DFT results

With DFT-r2SCAN, we obtain for double perovskite Ca2InNbO6 a net magnetization of 0.0 μB/atom.
Calculations on SiPCl (P3m1) with r²SCAN+rVV10 yield a net magnetization of 0.0 μB/atom.
With DFT-r2SCAN, we obtain for triclinic Nb2BP2O10(PO4) (P1) a net magnetization of 0.0 μB/atom.
With DFT-r2SCAN, we obtain for TcBe2 (P63/mmc) a net magnetization of 0.0 μB/atom.
With DFT-r2SCAN, we obtain for KSrP (Pnma) a net magnetization of 0.0 μB/atom.
With DFT-r2SCAN, we obtain for cubic ScTiAl6 (Fm-3m) a net magnetization of 0.0 μB/atom.
Calculations on trigonal Ca3Bi2 (tricalcium dibismuthide) (P-3m1) with DFT-r2SCAN yield a net magnetization of 0.0 μB/atom.
With DFT-r2SCAN, we obtain for hexagonal RbPb(CO3)Cl (P-6m2) a net magnetization of 0.0 μB/atom.